Calculated properties

Within r2SCAN, Sc8TeS3 (space group I4mm) (remark: doubtful: the cell and its end members may not have kept one structure) is found to have a ΔH$_{mix}$ relative to Sc$_{2}$S (P4/nmm) and Sc$_{2}$Te (P4/nmm) of 81.67 meV per atom.
Within LDA, ordered Sc$_{2}$Te$_{0.5}$S$_{0.5}$ (space group Imma) (remark: doubtful: it includes the strain energy of another functional's geometry) is found to have a ΔH$_{mix}$ relative to Sc$_{2}$S (P4/nmm) and Sc$_{2}$Te (P4/nmm) of 108.8 meV per atom.